DFT results

| formula | space group | case | method | remark | surface energy σ [J m-2] |
|---|---|---|---|---|---|
| Gd(SH)S | P21/m | (0 0 1) face | r2SCAN+rVV10 | - | 0.34 |
| antiperovskite La3InO | Pm-3m | (221) surface | r2SCAN+rVV10 | - | 1.23 |
| Hf8C2N3 | C2/m | (20-1) surface | r2SCAN meta-GGA | - | 2.35 |
| Gd3AlO6 | Cmc21 | (1 1 0) face | r2SCAN meta-GGA | - | 1.07 |
| Tl6Te3S | P21/c | (010) surface | r2SCAN meta-GGA | - | 0.04 |
| MgSc6S8 | P-1 | (2 1 2) face | r2SCAN meta-GGA | - | 0.60 |
| ZrTiN2 | R-3m | (10-14) face | DFT (PBEsol) | - | 1.53 |
| MnPt8 | I4/mmm | (110) surface | r2SCAN meta-GGA | - | 1.98 |
| Cd2SeS | P3m1 | (10-10) surface | r2SCAN meta-GGA | - | 0.37 |
| InAlBi2 | P-4m2 | (1 0 0) face | r2SCAN+rVV10 | - | 0.50 |
| GaPb2Sb | I-42d | (2 1 3) face | r2SCAN+rVV10 | - | 0.54 |
| L10 NiCu | P4/mmm | (0 0 1) face | r2SCAN meta-GGA | - | 2.07 |
| HoSc2Fe9 | R-3m | (11-23) surface | r2SCAN meta-GGA | - | 2.11 |
| VAl | Cmmm | (010) surface | r2SCAN meta-GGA | - | 1.72 |
| BaSrAu2Bi2 | P-3m1 | (01-11) surface | r2SCAN+rVV10 | - | 0.70 |
| germanium(IV) selenide | Fdd2 | (1 1 1) face | r2SCAN meta-GGA | perhaps lowered by a distortion | 0.19 |
| Nb5S4 | I4/m | (1 3 0) face | r2SCAN+rVV10 | - | 1.38 |
| Ce4Pd3Sb8 | P-4m2 | (102) surface | r2SCAN meta-GGA | - | 0.82 |
| Pd7B3 | P63mc | (10-10) face | r2SCAN meta-GGA | - | 1.60 |
| HfZr3O | R-3 | (10-10) surface | r2SCAN meta-GGA | - | 1.97 |
| MgPd2Sn2 | Pmmn | (1 0 1) face | r2SCAN meta-GGA | - | 0.94 |
| Tl2Hg5Te8 | I-4m2 | (3 0 1) face | r2SCAN+rVV10 | perhaps lowered by a distortion | 0.34 |
| Sr2CuTeO6 | I4/m | (101) surface | r2SCAN meta-GGA | perhaps lowered by a distortion | 1.34 |
| Sc3ZrN4 | Pm-3m | (100) surface | r2SCAN meta-GGA | - | 1.47 |